Simulation summary

[r2SCAN molecular dynamics] hafnium oxide (HfO2), knocked-on oxygen atom, monoclinic baddeleyite structure, axes a < b < c, β = 99°, bonded to 3 Hf, 192-atom cell at 0 K, kicked along [-1 -0.35 0.36], 68° from pointing at a bonded neighbour, on a line that passes 0.8 Å from the Hf atom 3.5 Å ahead (remark: this method missed its lab check in oxides; from the kinematics of one head-on collision with a free atom): minimum incident Xe ion energy to transfer the threshold displacement energy (any surviving defect) = 88.3 eV, threshold electron energy for any lasting knock-on damage = 207 keV